Simulation summary

At the PBEsol ΔSCF on r2SCAN+rVV10 geometries level, a C atom (in C8H20HfO4; bonded to 3 H and C; C-C 1.51 Å) of reacted Hf(OEt)4 (split into C6H15HfO3 (on O) and C2H5O (on Si)) on OH-terminated amorphous SiO2 (4.1 OH nm⁻²) (adsorbate coverage of 0.34 per nm²) (remark: its lab check passed, but had no case like this; one small patch, and a learned potential made the glass; the surface is metastable, as it has a lower form; other products may be lower) shows a C 1s core-electron binding energy (CEBE) from the adsorbate-free substrate's vacuum level on a scale anchored to one measured line of 290.71 eV.